Computed values

The reaction EtSH → SEt* + H* (by S-H scission, opening one of the surface's Si-O bonds; EtSH = ethanethiol) on methyl-terminated amorphous SiO2 with residual OH (2.8 Si-CH3 and 1.4 OH per nm²), a model of SiOCH (1.45 nm² periodic slab, gas held at 10 Pa) was studied in transition-state theory on rev-vdW-DF2//r2SCAN+rVV10 (remark: this method missed its lab check on sticking probabilities; one patch of a glass that a learned potential made; the product can fall back, so it assumes a further step that takes 1 s; the slab may have a lower form), where its log10 of the net rate per site in s⁻¹, ignoring competing reactions (150 °C) equals -13.4, its log10 of the net rate per site in s⁻¹, ignoring competing reactions (250 °C) equals -13.5, its log10 of the net rate per site in s⁻¹, ignoring competing reactions (350 °C) equals -13.5 and its log10 of the net rate per site in s⁻¹, ignoring competing reactions (450 °C) equals -13.4.
Within transition-state theory on ωB97M-V//r2SCAN+rVV10, the reaction N-H* + Ru(PhEt)(Et-chd) → N-Ru(PhEt)(Et-chd·H)* (Ru(PhEt)(Et-chd) = (1-ethyl-1,4-cyclohexadiene)(ethylbenzene)ruthenium) on amorphous Si3N4, surface groups: 4.3 NH2/nm² + 4.3 NH/nm² (1.16 nm² periodic slab, gas held at 10 Pa) (remark: r2SCAN+rVV10 missed its lab check on sticking probabilities; a lower path may exist; crowded by its periodic images; its edge-sharing tetrahedra may be unusually reactive; one patch of a glass that a learned potential made; the path runs on past a lower product; the product can fall back, so it assumes a further step that takes 1 s; the slab has a lower form; with estimated vibrations) is found to have a log10 of the net rate per site in s⁻¹, ignoring competing reactions (150 °C) of -25.2, a log10 of the net rate per site in s⁻¹, ignoring competing reactions (250 °C) of -23.4, a log10 of the net rate per site in s⁻¹, ignoring competing reactions (350 °C) of -22.2 and a log10 of the net rate per site in s⁻¹, ignoring competing reactions (450 °C) of -21.3.